First-principles data

monoclinic Ca$_{11}$Fe$_2$N$_{10}$ [Cm], (112) facet / DFT-r2SCAN (remark: may be polar) / specific surface energy 0.86 J m⁻²
D0a NbNi$_3$, (021) facet, without spin polarization / DFT-r2SCAN / specific surface energy 2.56 J m⁻²
pyrochlore La2Hf2O7 [Fd-3m], (111) surface / DFT-r2SCAN (remark: may be polar) / specific surface energy 1.57 J m⁻²
Pd4AuB [C2/c], (20-1) surface / DFT-r2SCAN / specific surface energy 1.46 J m⁻²
hexagonal LuPt$_2$B [P6$_2$22], (11-23) facet / DFT-r2SCAN / specific surface energy 2.03 J m⁻²
orthorhombic Sr$_2$Sc$_2$O$_5$ [Ima2], (110) facet / r2SCAN+rVV10 / specific surface energy 1.49 J m⁻²
trigonal CaMg$_7$Zn$_4$O$_{12}$ [P3m1], (11-20) facet / DFT-r2SCAN / specific surface energy 2.12 J m⁻²
LiScSiO4 [Pnma], (101) surface / r2SCAN+rVV10 / specific surface energy 1.34 J m⁻²
tetragonal Zr$_2$Pd$_3$Cd [P4mm], (111) facet / DFT-r2SCAN / specific surface energy 1.58 J m⁻²
hexagonal Ti$_5$Si$_3$B [P6$_3$/mcm], (10-12) facet / DFT-r2SCAN / specific surface energy 2.27 J m⁻²
monoclinic PrAsO$_3$ [P2$_1$/m], (10-1) facet / DFT-r2SCAN / specific surface energy 0.56 J m⁻²
orthorhombic K$_2$PtAs$_2$ [Cmcm], (010) facet / DFT-r2SCAN / specific surface energy 0.26 J m⁻²
mercury indium sulfide thiospinel, (100) facet / r2SCAN+rVV10 / specific surface energy 0.56 J m⁻²
A15 Nb3Al [Pm-3n], (100) surface / r2SCAN+rVV10 / specific surface energy 2.49 J m⁻²
BaMg5Cu2 [Immm], (001) surface / DFT-r2SCAN / specific surface energy 0.74 J m⁻²
orthorhombic MgZnO$_2$ [Pmc2$_1$], (010) facet / DFT-r2SCAN / specific surface energy 1.16 J m⁻²
SrSi2 [Pnma], (001) surface / r2SCAN+rVV10 / specific surface energy 0.66 J m⁻²
trigonal Sc$_2$TeO$_6$ (scandium tellurate) [P321], (10-10) facet / DFT-r2SCAN / specific surface energy 1.50 J m⁻²
tetragonal RhGa$_3$ [P4$_2$/mnm], (212) facet / DFT-r2SCAN / specific surface energy 1.01 J m⁻²
VCrGeC [P-3m1], (0001) surface / DFT-r2SCAN / specific surface energy 1.96 J m⁻²
orthorhombic MgZn$_3$O$_4$ [Pmc2$_1$], (160) facet / DFT-r2SCAN / specific surface energy 1.26 J m⁻²
CuGeSiP3 [Cm], (010) surface / r2SCAN+rVV10 / specific surface energy 1.03 J m⁻²
rock-salt PbTe [Fm-3m], (210) surface / DFT-r2SCAN / specific surface energy 0.26 J m⁻²
orthorhombic AgBi$_3$ [Imm2], (112) facet / r2SCAN+rVV10 (remark: perhaps lowered by a distortion) / specific surface energy 0.49 J m⁻²
monoclinic KHTeOF$_4$ [P2$_1$], (10-1) facet / r2SCAN+rVV10 / specific surface energy 0.21 J m⁻²
Pd4Au3Ga [I4/mmm], (100) surface / DFT-r2SCAN / specific surface energy 1.31 J m⁻²
monoclinic Be$_8$Sn$_8$BiAs$_{12}$P$_3$ [C2], (22-1) facet / DFT-r2SCAN / specific surface energy 0.81 J m⁻²
orthorhombic BaYCuSe$_3$ [Cmcm], (130) facet / r2SCAN+rVV10 / specific surface energy 0.59 J m⁻²
Hf2Ir [Fd-3m], (100) surface / DFT-r2SCAN / specific surface energy 2.04 J m⁻²
cubic Sm$_3$Au$_3$Sb$_4$ [I-43d], (411) facet / DFT-r2SCAN / specific surface energy 0.98 J m⁻²
monoclinic InAlTe$_3$ [Cc], (010) facet / DFT-r2SCAN / specific surface energy 0.27 J m⁻²
cubic NaPd$_3$S$_4$ [Pm-3n], (210) facet / DFT-r2SCAN / specific surface energy 0.55 J m⁻²